| crystal | symmetry | functional | CBM effective mass [m_0] |
|---|---|---|---|
| monoclinic Al2Sc2GaN5 | C2 | DFT (PBEsol) | 1.15 |
| orthorhombic BeSiP2 | Pna2_1 | DFT (PBEsol) | 0.34 |